Computed values

Formula, Symmetry, System, Method, Computed VBM–CBM gap [eV]
La2AlSi, Amm2, "(010) surface, 11.2 Å film", DFT-PBEsol, 0.00
W2NbZrN4, P-6m2, -, hybrid DFT (HSE06), 0.00